Computed values

Y$_6$AsPTe$_4$ (space group No. 10), m/n superlattice, m = 1, n = 1
functional: r²SCAN
P–neighbour distance averaged over the 6 closest atoms: 2.806 Å
As–neighbour distance averaged over the 6 closest atoms: 2.876 Å